Calculated properties

Pt on Ti's site in amorphous Ti42Si8N50, mean over sites / RPBE on r²SCAN geometries (remark: not checked against measurements; a learned potential made the glass; some hops don't start from their lowest state; sites were chosen for an easy hop of the host's atom) / E<sub>m</sub> into a neighbouring V_Ti: 0.82 eV
amorphous Ti<sub>38</sub>B<sub>25</sub>N<sub>37</sub> with one Ti atom replaced by Ga, mean over sites / r²SCAN (remark: not checked against measurements; a learned potential made the glass; some hops end in hardly any well; sites were chosen for an easy hop of the host's atom) / E<sub>m</sub> into a neighbouring V_Ti: 0.58 eV / vacancy-mechanism activation energy referenced to Ti self-diffusion, ΔE<sub>m</sub> − E<sub>b</sub> with E<sub>b</sub> positive for attraction: -0.73 eV
amorphous Ti<sub>38</sub>B<sub>25</sub>N<sub>37</sub> with one Ti atom replaced by Sn, mean over sites / PBEsol on r²SCAN geometries (remark: not checked against measurements; a learned potential made the glass; some hops don't start from their lowest state; sites were chosen for an easy hop of the host's atom) / E<sub>m</sub> into a neighbouring V_Ti: 0.18 eV
amorphous TiSi with one Ti atom replaced by Be, mean over sites / RPBE on r²SCAN geometries (remark: not checked against measurements; a learned potential made the glass; some hops end in hardly any well; sites were chosen for an easy hop of the host's atom) / E<sub>m</sub> into a neighbouring V_Ti: 0.24 eV
Be on Ti's site in amorphous TiB2, mean over sites / r²SCAN (remark: not checked against measurements; a learned potential made the glass; some hops end in hardly any well; sites were chosen for an easy hop of the host's atom) / E<sub>m</sub> into a neighbouring V_Ti: 0.49 eV